DFT results

r²SCAN0 run on monoclinic Y4Al2O9 in P21/c finished: magnetic moment = 0.00 μB per atom
r²SCAN+U run on CuFe2V3O12 in P-1 finished: volume = 12.8 Å³ per atom